Computed values

tetragonal CoPtMnNi (space group No. 99) by PBE → unscreened plasma frequency along c 4.391 eV, direction-averaged resistivity scaling figure of merit (ρ_0λ) 7.116 10⁻¹⁶ Ω m², ρλ perpendicular to the c-axis 6.789 10⁻¹⁶ Ω m², ρ_0 × λ (∥ c) 7.874 10⁻¹⁶ Ω m²
tetragonal FePt₂Ni (space group No. 123) by PBEsol → unscreened plasma frequency along c 5.784 eV, direction-averaged resistivity scaling figure of merit (ρ_0λ) 8.004 10⁻¹⁶ Ω m², ρλ perpendicular to the c-axis 7.709 10⁻¹⁶ Ω m², ρ_0 × λ (∥ c) 8.666 10⁻¹⁶ Ω m²